First-principles data

According to r²SCAN, triclinic K2SiO2S (P-1, no. 2) has an energy separation ΔE to the next valence band of 0.28 eV.
According to r²SCAN, monoclinic Ba5SiO4Cl6 (C2/c, no. 15) has an energy separation ΔE to the next valence band of 0.00 eV.
At the r2SCAN+rVV10 level, monoclinic C3H7NO5 (P21/c, no. 14) shows an energy separation ΔE to the next valence band of 0.00 eV.
At the r²SCAN level, tetragonal Ti3Pt4Bi4 (I-42m, no. 121) shows an energy separation ΔE to the next valence band of 0.06 eV.
At the r2SCAN+rVV10 level, monoclinic Rb3Al2As3 (P21/m, no. 11) shows an energy separation ΔE to the next valence band of 0.17 eV.
According to r2SCAN+rVV10, trigonal (H3O)2HfF6 (P-3m1, no. 164) has an energy separation ΔE to the next valence band of 0.00 eV.
At the r2SCAN+rVV10 level, orthorhombic CsAgHgSe2 (Cmme, no. 67) shows an energy separation ΔE to the next valence band of 0.26 eV.
According to r²SCAN, Cs3AcTa2O8 (P-3m1) has an energy separation ΔE to the next valence band of 0.00 eV.